PBEsol+SOC gives orthorhombic Sn2MnSbO8 (space group Cmmm, #65) a density of states within about 0.4 eV of the Fermi energy of 0.142 states/eV per atom, a highest spin moment of any atom of 3.613 Bohr magnetons and a maximum magnitude of the site-projected orbital moment of 0.020 Bohr magnetons.
SevenNet-0 (machine-learned potential) predicts that monoclinic Cs3TlGa2O6 (cesium thallium gallium oxide) (space group C2/m, #12) has a maximum phonon frequency at Γ (simulation cell) of 459.0 cm⁻¹ and an alloy formation enthalpy from the R-3m parent compounds CsTlO2 and CsGaO2 of 6.955 meV/atom.
When bulk TiNi (martensite, P21/m) is measured, the band gap is 0 eV (metallic, no gap). MGGAC gives TiNi martensite(100) (11.3 Å film) a computed energy band gap of 0.0 eV.
GFN1-xTB (tight binding) gives P_C (next to 4 Si) in trigonal GeSi5C2 (space group P3m1, #156) (1 in 8) a density of states within about 0.4 eV of the Fermi energy of 0.206 states/eV per atom.
HSE06 predicts that orthorhombic BiAsS3(010) (space group Pnma, #62) (5.7 Å film) (remark: doubtful: it includes the strain energy of another functional's geometry) has an E_surf of 0.2 J m⁻².
HSE06 gives a neutral F vacancy (site 1 of 3) in KFeAgF6 (space group C2) (27-atom cell) a computed energy gap between occupied and unoccupied states of 1.958 eV, a total spin magnetic moment of the cell of 13 Bohr magnetons and a highest spin moment of any atom of 4.212 Bohr magnetons.
LAK gives orthorhombic gallium orthotantalate (space group Pnc2, #30) (remark: doubtful: it includes the strain energy of another functional's geometry) an E_form of -2.8 eV per atom.
r2SCAN predicts that the (10-10) surface of Ti4In3 (space group P63/m) (13.8 Å film) has a density of states within about 0.2 eV of the Fermi energy of 1.164 states/eV per atom.